Calculated properties

r2SCAN+rVV10 run on hexagonal La3AgSnSe7 [P63], evaluated at temperature T = 600 K finished: median free path ℓ of the phonons that carry heat = 13 nm, median vg (heat carriers) = 1.9 km/s, median phonon scattering time for heat-carrying modes = 6.9 ps
DFT (r2SCAN) run on trigonal Ba5Pt2O9 [P321], evaluated at temperature T = 300 K finished: median free path ℓ of the phonons that carry heat = 26 nm, median vg (heat carriers) = 2.0 km/s, median phonon scattering time for heat-carrying modes = 9.8 ps
DFT (r2SCAN) run on Ru, evaluated at temperature T = 300 K finished: median free path ℓ of the phonons that carry heat = 51 nm, median vg (heat carriers) = 2.7 km/s, median phonon scattering time for heat-carrying modes = 18 ps
r2SCAN+rVV10 run on Sr3EuCl8 [I4/mmm], at 300 K finished: median free path ℓ of the phonons that carry heat = 12 nm, median vg (heat carriers) = 2.5 km/s, median phonon scattering time for heat-carrying modes = 5.8 ps
DFT (r2SCAN) run on trigonal Sr2ZnCoO2Se2 [P3m1], evaluated at temperature T = 600 K finished: median free path ℓ of the phonons that carry heat = 9.6 nm, median vg (heat carriers) = 2.1 km/s, median phonon scattering time for heat-carrying modes = 4.4 ps
r2SCAN+rVV10 run on monoclinic SnI2O6F2 [P21], evaluated at temperature T = 300 K finished: median free path ℓ of the phonons that carry heat = 22 nm, median vg (heat carriers) = 2.0 km/s, median phonon scattering time for heat-carrying modes = 9.8 ps
r2SCAN+U run on orthorhombic Co2Mn3O8 [Pmn21], evaluated at temperature T = 600 K finished: median free path ℓ of the phonons that carry heat = 32 nm, median vg (heat carriers) = 3.9 km/s, median phonon scattering time for heat-carrying modes = 7.5 ps
r2SCAN+rVV10 run on hexagonal BaIn2P2 [P63/mmc], evaluated at temperature T = 300 K finished: median free path ℓ of the phonons that carry heat = 56 nm, median vg (heat carriers) = 2.2 km/s, median phonon scattering time for heat-carrying modes = 29 ps